Simulation summary

OH-terminated amorphous SiO2 (4.1 OH nm⁻²), reaction O-H* + HfCl4 → O-HfCl3* + HCl at a full inhibitor layer of methanesulfonic acid (bound by MeSO3H + OH* → CH3SO3* + H2O; 3.4 per nm²), less one molecule per cell,, lateral cell area 1.45 nm², under 10 Pa of gas / transition-state theory on r2SCAN+rVV10 (remark: not checked against measurements; one patch of a glass that a learned potential made; the slab has a lower form; with estimated vibrations) / log10 of the site-normalised net rate (s⁻¹) at 150 °C, parallel reactions not considered 2.7 / log10 of the site-normalised net rate (s⁻¹) at 250 °C, parallel reactions not considered 2.8 / log10 of the site-normalised net rate (s⁻¹) at 350 °C, parallel reactions not considered 2.2
OH-terminated amorphous Al2O3 (7.2 OH nm⁻²), reaction O-[C3H9Si]* + MoO2Cl2 → O-MoOCl2(O[C3H9Si])* at a full inhibitor layer of (dimethylamino)trimethylsilane (bound by SiMe3(NMe2) + H* → SiC3H9* + C2H7N; 2.7 per nm²), less one molecule per cell,, lateral cell area 1.11 nm², under 10 Pa of gas / transition-state theory on HSE06-D3(BJ)//r2SCAN+rVV10 (remark: not checked against measurements; from a constrained structure, not a true saddle; one patch of a glass that a learned potential made; the product can fall back, so it assumes a further step that takes 1 s; the slab has a lower form; with estimated vibrations) / log10 of the site-normalised net rate (s⁻¹) at 250 °C, parallel reactions not considered -3.9 / log10 of the site-normalised net rate (s⁻¹) at 400 °C, parallel reactions not considered -2.4 / log10 of the site-normalised net rate (s⁻¹) at 550 °C, parallel reactions not considered -4.3
Ru(0001) (clean surface), reaction Ru(tmm)(CO)3 → C7H5O3Ru* + H* (by C-H scission; Ru(tmm)(CO)3 = tricarbonyl(trimethylenemethane)ruthenium) at a full inhibitor layer of isopropanol (bound by iPrOH → C3H7O* + ½ H2; 3.8 per nm²), lateral cell area 1.57 nm², under 10 Pa of gas / transition-state theory on rev-vdW-DF2//r2SCAN+rVV10 (remark: not checked against measurements; assumes that the H is carried off; with estimated vibrations) / log10 of the site-normalised net rate (s⁻¹) at 150 °C, parallel reactions not considered -9.0 / log10 of the site-normalised net rate (s⁻¹) at 250 °C, parallel reactions not considered -7.5 / log10 of the site-normalised net rate (s⁻¹) at 350 °C, parallel reactions not considered -6.5
a-Si3N4 surface bearing 4.3 NH2 groups and 4.3 NH groups per nm², reaction Mo(CO)6 → MoC6O6(NH2)* (in which the surface's Si-N bond parts, with what it took from the surface in brackets) at a full inhibitor layer of 1,2,4-triazole (bound by triazole + NH2* → C2H2N3* + NH3; 3.4 per nm²), lateral cell area 1.16 nm², under 10 Pa of gas / transition-state theory on optB88-vdW//r2SCAN+rVV10 (remark: not checked against measurements; its edge-sharing tetrahedra may be unusually reactive; one patch of a glass that a learned potential made; the slab has a lower form; with estimated vibrations) / log10 of the site-normalised net rate (s⁻¹) at 150 °C, parallel reactions not considered -15.5 / log10 of the site-normalised net rate (s⁻¹) at 250 °C, parallel reactions not considered -12.6 / log10 of the site-normalised net rate (s⁻¹) at 350 °C, parallel reactions not considered -10.8